Simulation summary

r²SCAN predicts that tetragonal HfZrTi2Ni2Ru2 (space group #115) has a near-Fermi-level density of states (DOS, window half-width ≈ 0.2 eV) of 0.922 states/eV per atom, an arithmetic mean of the Voigt and Reuss shear moduli of 43.51 GPa, a VRH Young's modulus of 120.9 GPa, an elastic stiffness c11 of 252.1 GPa, an elastic stiffness c12 of 132.9 GPa and an elastic stiffness c13 of 163.6 GPa.
vdW-DF2 gives 3R-Nb2CS2 (uniaxial strain ε = +1.6% along [11-20]) a near-Fermi-level density of states (DOS, window half-width ≈ 0.2 eV) of 0.344 states/eV per atom.
LAK gives cubic MgVRh2 (space group #225) a near-Fermi-level density of states (DOS, window half-width ≈ 0.2 eV) of 0.851 states/eV per atom, a mean Fermi velocity ⟨vF⟩ of 1.805 10⁵ m/s, a spin polarization P close to the Fermi level of 92.09 % and a highest spin moment of any atom of 0.766 μB.
GGA-PBEsol gives hexagonal Cu3Sn (space group #194) (remark: doubtful) a near-Fermi-level density of states (DOS, window half-width ≈ 0.2 eV) of 0.280 states/eV per atom.
HSE06 gives VRh (space group P4/mmm) (+2% uniaxial strain along [100], other dimensions held) a near-Fermi-level density of states (DOS, window half-width ≈ 0.2 eV) of 0.804 states/eV per atom, a mean Fermi velocity ⟨vF⟩ of 5.762 10⁵ m/s, a strain energy of 7.370 meV/atom and a σ_uniaxial (tensile > 0) of 8.280 GPa.
GGA-PBEsol predicts that cubic MnCo2Al (space group #225) ((001) biaxial strain, ε∥ = +1.5%, ε⊥ = 0) has a near-Fermi-level density of states (DOS, window half-width ≈ 0.2 eV) of 0.566 states/eV per atom, a mean Fermi velocity ⟨vF⟩ of 1.515 10⁵ m/s, a spin polarization P close to the Fermi level of 77.32 %, a highest spin moment of any atom of 2.652 μB, an E_MAE (easy axis > 0) of -0.014 meV/atom and a volumetric magnetocrystalline anisotropy Kmc (positive for easy axis, negative for easy plane) of -0.193 MJ/m³.
revTPSS gives trigonal InScPt2Ga2 (space group #164) (under 5 GPa pressure) a near-Fermi-level density of states (DOS, window half-width ≈ 0.2 eV) of 0.429 states/eV per atom.
PBEsol+D3(BJ) predicts that tetragonal AuZn2Pb (space group #123) (lattice fixed to that of AuZn2Ga) has a near-Fermi-level density of states (DOS, window half-width ≈ 0.2 eV) of 0.301 states/eV per atom and a mean Fermi velocity ⟨vF⟩ of 10.55 10⁵ m/s.
GGA-PBEsol predicts that rhombohedral AuCuSO (space group #160) has a near-Fermi-level density of states (DOS, window half-width ≈ 0.2 eV) of 0.529 states/eV per atom and a mean Fermi velocity ⟨vF⟩ of 3.145 10⁵ m/s.
r2SCAN-L predicts that tetragonal YIrAl6 (space group #123) has a near-Fermi-level density of states (DOS, window half-width ≈ 0.2 eV) of 0.336 states/eV per atom.
LDA gives trigonal Ga3BN2P2 (space group #156) a near-Fermi-level density of states (DOS, window half-width ≈ 0.2 eV) of 0.053 states/eV per atom.
r2SCAN+SOC predicts that A15 V3Pd (space group Pm-3n) (+3.6% shear strain between [110] and [001]) has a near-Fermi-level density of states (DOS, window half-width ≈ 0.2 eV) of 1.484 states/eV per atom, a strain energy of 3.771 meV/atom and a shear stress of 2.514 GPa.